Simulation summary

Compound	Symmetry	Functional	Result	observed
La4ZnAs4O	P-43m	DFT-PBEsol	a-axis length 6.253 Å; density ρ 6.361 g cm⁻³; mean nearest-neighbour (NN) spacing 2.419 Å; minimum first-shell coordination distance d_min of La 2.384 Å; d_max from La to its first coordination shell 2.384 Å	-
Bi	Im-3m	DFT-PBEsol	a-axis length 3.912 Å; density ρ 11.59 g cm⁻³; mean nearest-neighbour (NN) spacing 3.388 Å	Bi (α, R-3m): density 9.808 g/cm³